DFT results

With r²SCAN+rVV10 with HSE06 band edges, we obtain for Pm-3m TaIr3(100) on P4/nmm SnO(001) (remark: this method failed a lab check: a barrier's change between two metals on one substrate) a Schottky barrier Φ_n of -0.372 eV and a Schottky barrier Φ_p of 0.614 eV. With r²SCAN with HSE06 band edges, we obtain for the Al/ZnTe(110) metal-semiconductor junction (remark: this method failed a lab check: a barrier's change between two contacts on one III–V crystal; this method failed a lab check: a barrier's change between two nitrides or other such compounds on Si or Ge) a Schottky barrier Φ_n of 1.10 eV and a Schottky barrier Φ_p of 0.854 eV. With r²SCAN+rVV10 with HSE06 band edges, we obtain for monolayer WSe2 on Pt3Sn(111) (remark: this method failed a lab check: a barrier's change between two contacts, against spectra) a Schottky barrier Φ_n of 0.973 eV and a Schottky barrier Φ_p of 0.777 eV. With r²SCAN+rVV10 with HSE06 band edges, we obtain for the SrHfO3(001) (orthorhombic perovskite type)/Co(0001) interface a Schottky barrier Φ_n of 2.12 eV.